compound, symmetry, functional, result
ZrIrAs, P42/mmc, DFT (r2SCAN), ρ 10.11 g/cm3; mean NN distance 2.679 angstrom
Al6N3P2As, No. 25, DFT (r2SCAN), ρ 3.800 g/cm3; mean NN distance 2.133 angstrom; lattice constant a 3.066 angstrom; cell length b 4.742 angstrom; unit cell dimension c 10.24 angstrom; mean distance between the Al site and its first-shell neighbors 2.191 angstrom
AlPS2Se2, No. 1, DFT (PBEsol), ρ 3.261 g/cm3; mean NN distance 2.151 angstrom; lattice constant a 5.670 angstrom; cell length b 5.679 angstrom; unit cell dimension c 5.881 angstrom; mean bond length between the Al site and its 4 nearest neighbours 2.346 angstrom
Cu3VSe4, I-42m, DFT (r2SCAN), ρ 5.570 g/cm3; mean NN distance 2.351 angstrom; lattice constant a 5.526 angstrom; unit cell dimension c 10.88 angstrom; mean distance between the Se site and its first-shell neighbors 2.320 angstrom